an isolated pair of neutral As and Ir atoms, lowest electronic state found, classical scattering by the repulsive part of the potential, by centre-of-mass energy by scalar-relativistic MP2 (remark: not checked against measurements) -> momentum-transfer cross section (at 100 eV) 4.67 Å², momentum-transfer cross section (at 300 eV) 3.09 Å², momentum-transfer cross section (at 1000 eV) 1.75 Å², momentum-transfer cross section (at 3000 eV) 0.975 Å²
an isolated pair of neutral Rh and W atoms, lowest electronic state found, classical scattering by the repulsive part of the potential, by centre-of-mass energy by scalar-relativistic CCSD(T) (remark: not checked against measurements; less sure, as one determinant describes the pair poorly) -> momentum-transfer cross section (at 300 eV) 3.24 Å², momentum-transfer cross section (at 1000 eV) 1.95 Å², momentum-transfer cross section (at 3000 eV) 1.10 Å²
neutral N atom interacting with a neutral Cu atom in vacuum, lowest electronic state found, classical scattering by the repulsive part of the potential, by centre-of-mass energy by scalar-relativistic ωB97M-V (remark: not checked against measurements) -> momentum-transfer cross section (at 100 eV) 2.01 Å², momentum-transfer cross section (at 300 eV) 1.14 Å², momentum-transfer cross section (at 1000 eV) 0.567 Å², momentum-transfer cross section (at 3000 eV) 0.243 Å²
neutral Kr atom interacting with a neutral Pd atom in vacuum, lowest electronic state found, classical scattering by the repulsive part of the potential, by centre-of-mass energy by scalar-relativistic r2SCAN (remark: not checked against measurements) -> momentum-transfer cross section (at 100 eV) 4.62 Å², momentum-transfer cross section (at 300 eV) 3.00 Å², momentum-transfer cross section (at 1000 eV) 1.69 Å², momentum-transfer cross section (at 3000 eV) 0.881 Å²